Calculated properties

| compound | theory | electron barrier from the first layer into the second [eV] | hole barrier from the first layer into the second [eV] | calculated first layer's gap [eV] | calculated second layer's gap [eV] |
|---|---|---|---|---|---|
| Hg0.5625Cd0.4375Se/ZnSe0.0625Te0.9375 on GaSb(110) | HSE06 with spin–orbit coupling | 1.765 | -0.338 | 0.401 | 1.829 |